Computed values

formula & space group & theory & result \\
\hline
ScNi$_4$P$_3$ & P4/mmm & DFT-r2SCAN & real part ε$_1$ of the complex permittivity for 633 nm light 2.4; dielectric loss factor ε″ at 633 nm wavelength 13 \\
Ca$_2$Ni$_4$RuGe$_3$ & P$\bar{4}$m2 & DFT-r2SCAN & net spin moment 0.00 μB/atom \\